Computed values

compound & symmetry & case & functional & remark & formation energy [eV] \\
\hline
MgCu$_{6}$O$_{8}$ & Fm-3m & neutral copper vacancy defect, 30-atom supercell, referenced to the pure elements & PET-OMAD-S (machine-learned potential) & - & 2.54 \\
LiRh$_{4}$GaO$_{8}$ & F-43m & neutral gallium antisite on the lithium site, 56-atom supercell, referenced to the pure elements & rev-vdW-DF2 & doubtful: it includes the strain energy of another functional's geometry & 2.60 \\
In$_{2}$Ga$_{3}$Al$_{2}$Sb$_{7}$ & Imm2 & neutral gallium vacancy defect (site 1 of 3), 28-atom supercell, referenced to the pure elements & PBEsol & doubtful & 1.96 \\
La$_{3}$RhIn$_{3}$Si$_{2}$ & P31m & neutral indium antisite on the lanthanum site, 27-atom supercell, referenced to the pure elements & PBEsol & - & 2.14 \\
PdCuSn$_{4}$ & Fmmm & neutral tin antisite on the palladium site, 24-atom supercell, referenced to the pure elements & PBEsol & doubtful & 2.24 \\
Ca$_{2}$Pt$_{3}$AlGe$_{4}$ & P-4m2 & neutral platinum vacancy defect (4-fold site), 30-atom supercell, referenced to the pure elements & r²SCAN+SOC & doubtful: it includes the strain energy of another functional's geometry & 1.88 \\
La$_{3}$Ti$_{4}$O$_{12}$ & Amm2 & neutral hydrogen interstitial, 38-atom supercell, referenced to the pure elements & MACE-MPA-0 (machine-learned potential) & - & 0.49 \\
CrPd$_{14}$Te & P4/mmm & neutral palladium vacancy defect (site 2 of 5), 32-atom supercell, referenced to the pure elements & PBEsol & - & 1.46 \\
Fe$_{6}$GaGe & P-6m2 & neutral iron vacancy defect (site 1 of 2), 24-atom supercell, referenced to the pure elements & PBEsol & - & 1.38 \\
La$_{5}$CSe$_{4}$ & I4 & neutral hydrogen interstitial, 40-atom supercell, referenced to the pure elements & r2SCAN & - & -0.35 \\
InGa4Al3N8 & Cm & neutral N vacancy (site 2 of 8), 32-atom cell, from the pure elements & SevenNet-l3i5 (machine-learned potential) & - & 5.82 \\
Cd$_{2}$Zn$_{3}$SSe$_{4}$ & C2 & neutral selenium antisite on the sulfur site, 40-atom supercell, referenced to the pure elements & LDA & doubtful: it includes the strain energy of another functional's geometry & 0.51 \\